Computed values

Crystal & Case & Theory & Calculated electronic band gap [eV] \\
\hline
iron(II) fluoride & thin (001)-oriented layer, t ≈ 10 Å, outermost F atoms replaced with Br & r2SCAN & 0.6 \\